Relaxed structures from a DFT study of the etch step *Ga + *OH + HF(g) + H2O(g) → *Ga-F + H2O(g) + H2O(g) (HF turning OH into H2O, with H2O as the proton's relay) on hydroxylated β-Ga2O3(010), with 5.8 terminal OH and 5.8 bridging OH per nm²

They can include metastable forms, forms that only their symmetry keeps from distorting, and reference structures, such as a clean host or a free molecule. Many lattices were held, and may come from another functional. Learned potentials proposed many of the starting structures, and made any amorphous part.

A slab (1 F, 48 Ga, 31 H and 87 O atoms), relaxed in r2SCAN+rVV10 with the first 64 atoms held:
167
Lattice="11.595 0 0 -2.9132 11.8541 0 0 0 27.5" pbc="T T F"
H 0.086 2.013 6
H 5.876 2.017 6.003
H 3.481 5.823 6.08
H 9.279 5.826 6.08
H 0.776 6.104 6.14
H 6.575 6.106 6.142
H 3.143 9.469 6.338
H 8.938 9.467 6.337
O 2.661 6.245 6.365
O 8.458 6.245 6.366
O -0.102 5.953 6.536
O 5.697 5.956 6.537
O 2.764 10.25 6.752
O 8.56 10.249 6.751
O -0.211 1.915 6.909
O 5.583 1.913 6.912
H -0.789 7.461 7.334
H 5.008 7.463 7.335
H 4.661 0.448 7.402
H 10.461 0.448 7.402
H -1.98 11.414 7.382
H 3.818 11.414 7.382
H 4.384 3.201 7.571
H 10.173 3.206 7.567
Ga 0.117 4.928 8.009
Ga 5.914 4.929 8.009
Ga 2.827 6.977 7.999
Ga 8.624 6.977 8
O 1.466 0.061 8.066
O 7.263 0.061 8.067
O -1.32 7.886 8.054
O 4.477 7.888 8.054
O 1.3 11.826 8.139
O 7.098 11.827 8.137
O 1.547 3.789 8.156
O 7.344 3.789 8.156
O 4.306 3.982 8.152
O 10.102 3.982 8.155
O 1.374 8.075 8.207
O 7.172 8.075 8.207
Ga 1.709 9.922 8.244
Ga 7.506 9.922 8.243
Ga 1.116 1.959 8.26
Ga 6.912 1.959 8.261
Ga 2.921 4.041 9.534
Ga 8.717 4.042 9.535
Ga 4.236 1.048 9.645
Ga 10.034 1.049 9.644
O 2.686 2.036 9.598
O 8.483 2.036 9.598
O 0.06 5.902 9.586
O 5.857 5.903 9.587
O 2.857 5.961 9.554
O 8.654 5.961 9.555
Ga -0.029 7.827 9.558
Ga 5.768 7.827 9.558
O 0.17 9.835 9.603
O 5.967 9.835 9.604
Ga -1.381 10.825 9.586
Ga 4.416 10.825 9.586
O 2.834 9.941 9.747
O 8.632 9.941 9.747
O 0.026 1.931 9.768
O 5.823 1.93 9.769
O -1.292 7.893 11.046
O 4.496 7.896 11.028
O 1.546 3.853 11.13
O 4.144 3.983 11.083
O 9.941 3.97 11.061
Ga -0.036 4.836 11.085
Ga 5.752 4.85 11.103
Ga 2.89 7.001 11.07
Ga 8.701 7.011 11.066
O 1.324 8.009 11.133
O 7.121 8.019 11.135
O 4.288 0.046 11.194
O 10.058 0.055 11.201
Ga 1.332 1.882 11.223
Ga 7.111 1.876 11.241
O 7.332 3.851 11.152
Ga 1.555 9.99 11.218
Ga 7.35 10.005 11.212
O -1.4 11.818 11.154
O 4.395 11.817 11.171
Ga 5.67 7.823 12.52
O 2.781 2.049 12.647
Ga 2.976 4.049 12.629
Ga 8.767 4.047 12.583
O 0.03 5.889 12.604
O 5.829 5.903 12.634
O 2.819 5.975 12.59
O 8.59 5.961 12.578
Ga -0.108 7.807 12.572
O 0.11 9.793 12.643
Ga 4.354 1.056 12.75
Ga 10.141 1.078 12.749
O 0.163 1.928 12.747
O 8.554 2.072 12.701
O 5.899 9.81 12.686
O 2.731 9.899 12.744
O 8.513 9.94 12.739
Ga -1.457 10.803 12.702
Ga 4.316 10.822 12.737
O 5.968 1.931 12.785
O 10.024 4.056 14.05
O -1.411 7.876 14.017
O 4.378 7.873 14.012
O 1.61 3.888 14.127
O 4.187 4.088 14.148
Ga 0.06 4.859 14.137
Ga 8.635 6.946 14.12
Ga 2.798 6.956 14.141
O 7.081 7.963 14.109
Ga 1.442 1.879 14.241
Ga 5.799 4.9 14.191
O 1.233 7.938 14.165
Ga 1.465 9.928 14.24
Ga 7.281 9.999 14.231
O 1.407 11.838 14.248
O 10.074 0.059 14.296
Ga 7.209 1.897 14.32
O 7.373 3.938 14.261
O -1.433 11.804 14.254
O 4.385 11.804 14.316
Ga 5.643 7.839 15.35
O 2.844 2.064 15.551
Ga 8.951 4.039 15.594
Ga -0.332 7.869 15.556
O 0.06 9.701 15.6
O 0.079 2.046 15.655
O 5.843 1.953 15.714
O 8.61 2.18 15.672
Ga 3.02 3.962 15.729
O 0.106 5.964 15.668
O 2.807 5.994 15.728
O 8.558 5.96 15.686
O 5.844 9.613 15.709
O 8.531 9.902 15.746
Ga 4.253 0.963 15.831
O 5.745 6.045 15.763
O 2.766 9.814 15.766
Ga -1.392 10.811 15.819
Ga 10.075 1.088 15.861
Ga 4.388 10.766 15.868
H 1.901 6.034 16.098
H 5.694 2.781 16.22
H 0.473 2.602 16.363
H -0.362 5.467 16.405
H 5.198 5.467 16.417
H 9.082 6.446 16.391
H 2.221 10.219 16.488
H 8.008 10.328 16.471
O 4.578 4.11 16.868
F 1.607 3.954 16.952
O 10.072 4.366 17.03
O -1.408 7.573 17.031
O 10.284 0.016 17.308
O 1.564 11.762 17.289
H -1.722 8.368 17.473
O -1.239 11.505 17.473
O 4.619 11.554 17.467
H 10.301 3.658 17.637
H 0.692 11.622 17.702
H 6.487 11.726 17.699
H 0.84 0.03 17.782
H 6.72 0.133 17.763
H 4.339 4.072 17.8
